First-principles data

r2SCAN+rVV10//rev-vdW-DF2 run on reaction Ru(EtCp)2* → Ru(EtCp)* + (EtCp)* on Ru(0001) (remark: this method puts whole depositions too far uphill) finished: ΔE_r (each adsorbed species calculated separately) = -2.43 eV
r2SCAN+rVV10//rev-vdW-DF2 run on the reaction CH3CH2C(O)CHCHCCH* + O* → CH3CHC(O)CHCHCCH* + OH* on Mo(110) (remark: not checked against measurements) finished: ΔE_r (each adsorbed species calculated separately) = 0.70 eV